{"formula": "reaction Ru(C6H6)(tmm)* → Ru(cyclo[CCHCHCHCHCH])(tmm)* + H* on Ru(0001)", "case": "tmm: trimethylenemethane", "xc": "rev-vdW-DF2", "transition-state C–H bond length for the bond being broken [angstrom]": 1.60, "modulus of the imaginary harmonic frequency of the transition structure on a rigid slab [cm-1]": 861, "net Bader charge of the adsorbate at the transition state [e]": -0.32, "zero-point energy correction to the forward activation energy [eV]": -0.17}